When Ni6Si2Ge (No. 174) (at a pressure of 10 GPa) is calculated with DFT (LDA), the volume is 10.2 Å³ per atom.

We ran DFT (r2SCAN) on YGa2BN4 (No. 6) (remark: doubtful) and found that its hole mass (harmonic mean over directions) is 2.506 m_e.

We ran DFT-PBEsol on Mg5SSe4 (No. 160) and found that its density is 3.070 g/cm³, its mean distance to the nearest neighbour is 2.529 Å, its lattice constant a is 4.155 Å, its lattice constant c is 50.95 Å and its mean distance from the Mg site to its 4 nearest neighbours is 2.546 Å.

We ran DFT-PBE on Al4YBN6 (No. 156) (at a pressure of 3 GPa) and found that its volume is 10.9 Å³ per atom.